Calculations on a two-dimensional crystal of WMoS₄ with DFT-PBEsol yield a cell length a of 3.144 Å, a b-axis length of 5.446 Å and a separation of the outermost nuclei along the surface normal of 3.124 Å.
Calculations on Ag_{Ni} in ZrNi₂ in Fd3̄m (substituted fraction x = 1/16) with DFT-PBEsol yield a cell length a of 6.927 Å, an avg. dopant–NN distance (6 neighbors) of 2.521 Å and a change in cell volume per atom of 2.344 %.
With DFT-PBE, we obtain for Se substituting for S (site 4 of 4) in 8H-ZnS in P63mc (1 in 24) a cell length a of 3.857 Å, a cell length c of 25.23 Å, an avg. dopant–NN distance (4 neighbors) of 2.452 Å and a change in cell volume per atom of 0.629 %.
Calculations on Zr_{Hf} in monoclinic HfO₂ in P2₁/c (substituted fraction x = 1/8) with DFT-PBE yield a cell length a of 5.165 Å, a b-axis length of 5.215 Å, a cell length c of 5.356 Å, an avg. dopant–NN distance (7 neighbors) of 2.172 Å and a change in cell volume per atom of 0.201 %.
With DFT-PBE, we obtain for CuCo₄AlSe₈ in F4̄3m a cell length a of 10.14 Å.
With rVV10, we obtain for PtSe₂O₅ in C2/c a cell length a of 12.12 Å, a b-axis length of 5.844 Å, a cell length c of 6.987 Å, a ρ_calc of 6.036 g/cm³, a nearest-neighbor distance averaged over all atoms of 1.790 Å and a ∠(a, c) of the conventional cell of 105.8 °.
Calculations on Pb₂AlNbO₆ in P4/mmm with DFT-PBE yield a cell length a of 3.984 Å and a cell length c of 7.891 Å.
With DFT-PBEsol, we obtain for LuF₃ in P3̄m1 a cell length a of 3.808 Å, a cell length c of 4.204 Å, a ρ_calc of 7.298 g/cm³, a nearest-neighbor distance averaged over all atoms of 2.174 Å and a minimum interatomic distance of 2.102 Å. In the lab, LuF3 (orthorhombic, Pnma) shows a density of 8.29 g/cm³.
Calculations on Li_{Cu} in CuAl in P6̄m2 (substituted fraction x = 1/18) with DFT (r2SCAN) yield a cell length a of 2.751 Å, a cell length c of 4.061 Å, an avg. dopant–NN distance (12 neighbors) of 2.681 Å and a change in cell volume per atom of 0.438 %.
Calculations on As substituting for Se in CdCr2Se4 in I41/amd (1 in 16) with DFT-PBEsol yield a cell length a of 7.545 Å, a cell length c of 10.68 Å, an avg. dopant–NN distance (4 neighbors) of 2.493 Å and a change in cell volume per atom of -0.406 %.
Calculations on CsKF₂ in P4/mmm with DFT (r2SCAN) yield a cell length a of 4.067 Å, a cell length c of 5.733 Å, a ρ_calc of 3.677 g/cm³, a nearest-neighbor distance averaged over all atoms of 2.867 Å and a minimum interatomic distance of 2.867 Å.
With DFT-PBE, we obtain for MgTaNbO₆ in P4₂nm a cell length a of 4.772 Å, a cell length c of 9.236 Å, a ρ_calc of 6.222 g/cm³, a nearest-neighbor distance averaged over all atoms of 2.003 Å and a minimum interatomic distance of 1.982 Å.